[r²SCAN] monoclinic Sc6Ge2SiS3 (C2/m): R at λ = 450 nm = 38 %, R at λ = 550 nm = 44 %, R at λ = 633 nm = 44 %, R at λ = 650 nm = 44 %
[r²SCAN] D019 La3Al: R at λ = 450 nm = 62 %, R at λ = 550 nm = 65 %, R at λ = 633 nm = 66 %, R at λ = 650 nm = 66 %
[r²SCAN] orthorhombic HfTa3Ni2 (Fmm2): R at λ = 450 nm = 53 %, R at λ = 550 nm = 60 %, R at λ = 633 nm = 61 %, R at λ = 650 nm = 61 %
[r²SCAN] tetragonal La2PdAu3Ga4 (P-4m2): R at λ = 450 nm = 46 %, R at λ = 550 nm = 59 %, R at λ = 633 nm = 59 %, R at λ = 650 nm = 60 %